Calculations on Al–O bond cleavage in the aluminum silicate cluster model [Al(OH)3–OSi(OH)3]⁻ by aqueous HF (pathway with the entering group first bound to the metal, at 1 M etchant with 3 more explicit waters) with r2SCAN-D4/SMD//B3LYP-D4 (remark: this method missed its lab check; includes the metal's uptake of water; the metal may hold too few waters; forms with a further bridge, which can be much lower, were left out) yield a Gibbs energy of the reactant complex relative to the separated reactants (25 °C) of -16.4 kJ/mol, a Gibbs energy of the first transition state relative to the separated reactants (Al-F forms, 25 °C) of 17.9 kJ/mol, a Gibbs energy of the first intermediate relative to the separated reactants (with the bond whole and a new group other than water on the metal, 25 °C) of -46.6 kJ/mol, a Gibbs energy of the second transition state relative to the separated reactants (2 H transfers, 25 °C) of 8.2 kJ/mol, a Gibbs energy of the second intermediate relative to the separated reactants (with the bond whole and a new group other than water on the metal, 25 °C) of -7.2 kJ/mol and a Gibbs energy of the product complex relative to the separated reactants (25 °C) of -27.1 kJ/mol.
Calculations on the Si–H bond-breaking reaction of the model silicon cluster Si(SiH3)F2-H with water in the aqueous phase (+3 explicit H2O, pure H2O, associative) with ωB97M-V/C-PCM//B3LYP-D4 (remark: this method missed its lab check) yield a Gibbs energy of the reactant complex relative to the separated reactants (25 °C) of 19.1 kJ/mol, a Gibbs energy of the first transition state relative to the separated reactants (Si-O forms and 2 H transfers, 25 °C) of 57.7 kJ/mol, a Gibbs energy of the intermediate relative to the separated reactants (adduct, 25 °C) of 37.7 kJ/mol, a Gibbs energy of the second transition state relative to the separated reactants (Si-H breaks and H transfer, 25 °C) of 70.1 kJ/mol and a Gibbs energy of the product complex relative to the separated reactants (25 °C) of -84.4 kJ/mol.
With ωB97M-V/C-PCM//B3LYP-D4, we obtain for the oxidation of the Si–H bond in the silicon cluster model Si(SiH3)2F–H by aqueous H2O2 (stepwise oxidation mechanism, 3 additional explicit waters, etchant concentration 1 mol/L) (remark: this method missed its lab check) a Gibbs energy of the reactant complex relative to the separated reactants (25 °C) of 22.0 kJ/mol, a Gibbs energy of the intermediate relative to the separated reactants (adduct, 25 °C) of 51.3 kJ/mol, a Gibbs energy of the second transition state relative to the separated reactants (H-O forms, Si-H breaks and O-O breaks, 25 °C) of 108.5 kJ/mol and a Gibbs energy of the product complex relative to the separated reactants (25 °C) of -414.7 kJ/mol.
Calculations on hydrolytic cleavage of the silicon–oxygen bond of the SiO2 model compound SiF3-OSi(OH)3 facilitated by aqueous NH3 (microsolvated by 3 extra waters, 1 mol/L etchant, associative route) with LC-ωPBE-D3(BJ)/SMD//B3LYP-D4 (remark: this method missed its lab check) yield a Gibbs energy of the reactant complex relative to the separated reactants (25 °C) of 0.8 kJ/mol, a Gibbs energy of the first transition state relative to the separated reactants (Si-O forms, 25 °C) of 13.7 kJ/mol, a Gibbs energy of the first intermediate relative to the separated reactants (adduct, 25 °C) of 5.0 kJ/mol, a Gibbs energy of the second transition state relative to the separated reactants (2 H transfers, 25 °C) of 4.4 kJ/mol, a Gibbs energy of the second intermediate relative to the separated reactants (adduct, 25 °C) of -51.8 kJ/mol and a Gibbs energy of the third transition state relative to the separated reactants (Si-O forms, 25 °C) of -16.8 kJ/mol.
Calculations on the SiON wet-etch step in which OH⁻ cleaves the Si-O bond of the model cluster Si(NH2)3-OSiH3 in water (microsolvated by 3 extra waters, 1 mol/L etchant, associative route) with DLPNO-CCSD(T)/CBS//B3LYP-D4 plus ωB97M-V/SMD solvation (remark: this method missed its lab check) yield a Gibbs energy of the reactant complex relative to the separated reactants (25 °C) of 34.8 kJ/mol, a Gibbs energy of the first transition state relative to the separated reactants (Si-O forms and H transfer, 25 °C) of 72.2 kJ/mol, a Gibbs energy of the intermediate relative to the separated reactants (adduct, 25 °C) of 21.2 kJ/mol, a Gibbs energy of the second transition state relative to the separated reactants (Si-O breaks, 25 °C) of 49.2 kJ/mol and a Gibbs energy of the product complex relative to the separated reactants (25 °C) of -8.7 kJ/mol.
Calculations on the aqueous cleavage of the Si-O bond of Si(OSi(OH)3)2F-OSi(OH)3 (a cluster model of SiO2) by H3PO4 (microsolvated by 3 extra waters, 1 mol/L etchant, associative route) with ωB97M-V/SMD//B3LYP-D4 (remark: this method missed its lab check) yield a Gibbs energy of the reactant complex relative to the separated reactants (25 °C) of 0.1 kJ/mol, a Gibbs energy of the first transition state relative to the separated reactants (Si-O forms, 25 °C) of 46.0 kJ/mol, a Gibbs energy of the intermediate relative to the separated reactants (adduct, 25 °C) of 43.4 kJ/mol, a Gibbs energy of the second transition state relative to the separated reactants (Si-O breaks and H transfer, 25 °C) of 72.8 kJ/mol and a Gibbs energy of the product complex relative to the separated reactants (25 °C) of 26.1 kJ/mol.
Calculations on the aqueous cleavage of the Si-O bond of SiH3-OH by HF with H3O⁺ (3 further explicit waters, etchant at 1 mol/L, its parts already together, associative path) with r2SCAN-D4/SMD//B3LYP-D4 (remark: this method missed its lab check) yield a Gibbs energy of the reactant complex relative to the separated reactants (25 °C) of 22.5 kJ/mol, a Gibbs energy of the first transition state relative to the separated reactants (Si-F forms and 3 H transfers, 25 °C) of 44.3 kJ/mol, a Gibbs energy of the intermediate relative to the separated reactants (adduct, 25 °C) of 13.6 kJ/mol, a Gibbs energy of the second transition state relative to the separated reactants (Si-O breaks and H transfer, 25 °C) of 11.3 kJ/mol and a Gibbs energy of the product complex relative to the separated reactants (25 °C) of 7.6 kJ/mol.
Calculations on water-induced rupture of the Si–Si bond in the model SiGe cluster SiH2(OH)-Si(GeH3)3 in aqueous medium (direct reaction in pure water with 3 more waters included explicitly, no intermediate adduct) with ωB97M-V/C-PCM//B3LYP-D4 (remark: this method missed its lab check) yield a Gibbs energy of the reactant complex relative to the separated reactants (25 °C) of 26.6 kJ/mol, a Gibbs energy of the first transition state relative to the separated reactants (Si-O forms, Si-Si breaks and 2 H transfers, 25 °C) of 93.6 kJ/mol, a Gibbs energy of the intermediate relative to the separated reactants (with the bond broken and a new group on the center, 25 °C) of 64.5 kJ/mol and a Gibbs energy of the product complex relative to the separated reactants (25 °C) of -65.3 kJ/mol.